Simulation summary

r2SCAN+rVV10 predicts that a gain peak (mostly the bend of NH bonded to N and Ru) in the infrared difference spectrum (after less before, reacting groups only, field normal to the surface, 20 cm-1 line width) of the step O-Ru(EtCp)* + N2H4 → O-Ru(NHNH2)* + EtCpH (earlier: Ru(EtCp)(dmpd) binds at O-H and loses dmpd as Hdmpd; dmpd = 2,4-dimethylpentadienyl) on α-cristobalite SiO2(101) surface with 4.9 single silanol groups per nm² (1.6 nm² cell) (remark: such values missed their lab check in r2SCAN+rVV10; the product may have lower forms) has a harmonic wavenumber of 1401 cm^-1.